Calculated properties

Q: What does MACE-MPA-0 (machine-learned potential) give for Se1 Te3 Zn4 (R3m)?
A: The formation energy from the elements is -0.53 eV per atom.

Task: estimate the vdW-DF2 result for BaMg2CuIn (I4mm) (remark: doubtful: it includes the strain energy of another functional's geometry).
Answer: formation energy from the elements -0.21 eV per atom

Q: What does GGA-PBEsol give for Co2 Cu1 Pd1 Pt1 Si1 (Pmm2) (superlattice with 1/1 periodicity)?
A: The formation energy from the elements is 0.04 eV per atom.

Task: estimate the r²SCAN result for Al1 Sn1 Ti6 (P$\bar{6}$m2) (superlattice with 1/1 periodicity).
Answer: formation energy from the elements -0.31 eV per atom

Task: estimate the GGA-PBEsol result for Ni3 Sb1 (P6$_3$/mmc).
Answer: formation energy from the elements -0.18 eV per atom
As measured, Ni3 Sb1 (δ, Pmmn) has a formation enthalpy of -75.3 kJ/mol.

Q: What does SevenNet-l3i5 (machine-learned potential) give for Ge1 Ir2 Si1 Ti2 (Pmn2$_1$)?
A: The formation energy from the elements is -0.88 eV per atom.

Q: What does r²SCAN give for Ge1 Nb6 Sb1 (P$\bar{4}$m2) (superlattice with 2/2 periodicity)?
A: The formation energy from the elements is -0.34 eV per atom.

Q: What does HSE give for Cd1 In1 Zr6 (Pm$\bar{3}$) (superlattice with 1/1 periodicity) (remark: doubtful: it includes the strain energy of another functional's geometry)?
A: The formation energy from the elements is -0.16 eV per atom.